Computed values

| Compound | Symmetry | Method | Density of states within about 0.2 eV of the Fermi level [states/eV per atom] |
|---|---|---|---|
| Ba1 Mo1 O6 Sb1 | No. 149 | WC | 0.294 |